compound	space group	case	theory	result
PtSeTe	P3m1, No. 156	-	PBE+D3(BJ)	volume 21.8 Å³ per atom
hcp Cu	P63/mmc	-	DFT (LDA)	density of states N(E) averaged over approximately EF ± 0.2 eV 0.312 states/eV per atom; mean Fermi speed 9.997 10⁵ m/s
MgZn₇O₈	P3m1, No. 156	-2% biaxial strain in the (0001) plane	DFT-PBEsol	volume 11.6 Å³ per atom
Ti₄CN₃	Cmmm, No. 65	-	SevenNet-0 (machine-learned potential)	ΔEf -1.61 eV atom⁻¹
Ba₂PbSnO₆	P4/mmm, No. 123	-1% uniaxial strain along [110]	DFT-r2SCAN	volume 14.9 Å³ per atom
MnFe₄Pt₂Ni₃	Pm, No. 6	+1% uniaxial strain along [010]	DFT-PBE	net spin moment 1.72 μB per atom
PtNi₃Ge₄	P4/mmm, No. 123	at 15 GPa	DFT-PBE	density of states N(E) averaged over approximately EF ± 0.2 eV 0.438 states/eV per atom
Pb₆OTe₅	C2/m, No. 12	-	PBE0@PBE	calculated Eg^dir 1.545 eV